InSbGeTe₄ (space group R3m, no. 160) / DFT-LDA / formation energy -0.2 eV/atom
Ba₉Te₂Se (space group C2/m, no. 12) / MACE-MPA-0 (machine-learned potential) / formation energy -0.8 eV/atom
orthorhombic copper zinc silicon sulfide / PBEsol+D3 / formation energy -0.6 eV/atom
YSc₂GaC (space group P4/mmm, no. 123) / GGA-PBEsol / formation energy -0.6 eV/atom
PtRh2Zn (space group Cmmm) / RPA@r2SCAN (remark: doubtful: it includes the strain energy of another functional's geometry) / formation energy -0.2 eV/atom
MoPt₅ (space group P-62m, no. 189) / DFT-LDA / formation energy -0.2 eV/atom
YScGa₂ (space group Amm2, no. 38) / SevenNet-0 (machine-learned potential) / formation energy -0.6 eV/atom
Y₂PdGa (space group Amm2, no. 38) / r²SCAN / formation energy -0.8 eV/atom
CaAg3Si2 (space group Cmmm) / optB88-vdW / formation energy -0.1 eV/atom
Ag₂SnSTe₂ (space group Cmc2₁, no. 36) / optB86b-vdW (remark: doubtful: it includes the strain energy of another functional's geometry) / formation energy -0.1 eV/atom
Ni2PtAu9 (space group C2/m) / GGA-PBEsol / formation energy 0.1 eV/atom
MgScCuZn (space group F-43m, no. 216) / rev-vdW-DF2 / formation energy -0.3 eV/atom
In6P3As2Sb (space group P3m1) / LAK (remark: doubtful: it includes the strain energy of another functional's geometry) / formation energy -0.4 eV/atom
MgZn3S2Te2 (space group R3m) / GGA-PBEsol / formation energy -0.6 eV/atom
ZrTaGa₄Al₆ (space group I-42m, no. 121) / rSCAN (remark: doubtful: it includes the strain energy of another functional's geometry) / formation energy -0.2 eV/atom
MnGaF6 (space group R-3) / r²SCAN / formation energy -2.8 eV/atom
ZnTa₂N₄ (space group Fd-3m, no. 227) / HSE / formation energy -0.9 eV/atom
Ga₇P₃As₄ (space group R3m, no. 160) / PET-OMAD-S (machine-learned potential) / formation energy -0.3 eV/atom
Cu₂Pt₃ (space group P-3m1, no. 164) / DFT-LDA (remark: doubtful: it includes the strain energy of another functional's geometry) / formation energy 0.2 eV/atom
CsAuO2 (space group C2/m) / r²SCAN (remark: doubtful: two programs disagree under PBEsol) / formation energy -0.8 eV/atom
Pb3CdSSe3 (space group Cm) / optB86b-vdW (remark: doubtful: it includes the strain energy of another functional's geometry) / formation energy -0.6 eV/atom
CdSnSiO₅ (space group C2/c, no. 15) / HSE / formation energy -2.0 eV/atom
ordered Si₀.₂₅Ge₀.₇₅TeI (space group P1, no. 1) / PET-MAD-S 1.6+D3(BJ) (machine-learned potential) / formation energy -0.3 eV/atom
BaCuGaSn₂ (space group I4mm, no. 107) / r²SCAN / formation energy -0.4 eV/atom